{"compound": "β-Si3N4", "space_group": "P63/m", "system": "B on Si's site next to a vacancy of N, charge +1, spin 1/2, on the N site with 3 Si at a mean 1.73 Å, about Cs symmetry, nucleus: N with 3 Si at 1.70 to 1.76 Å, 1.7 Å from the atom with the most spin, mean of 2 alike", "method": "r2SCAN on HSE06 geometries", "remark": "this charge is never the stable one", "¹⁴N nuclear quadrupole coupling constant [MHz]": -2.22, "Voronoi atomic spin population ρ [electrons]": 0.026}
{"compound": "wurtzite GaN", "space_group": "P63mc", "system": "N on Ga's site, charge -1, spin 1/2, about Cs symmetry, nucleus: N with 1 N at 1.46 Å and 3 Ga at 1.98 to 2.14 Å, 1.46 Å from the atom with the most spin, mean of 2 alike", "method": "r2SCAN on HSE06 geometries", "¹⁴N nuclear quadrupole coupling constant [MHz]": 3.60, "Voronoi atomic spin population ρ [electrons]": 0.058}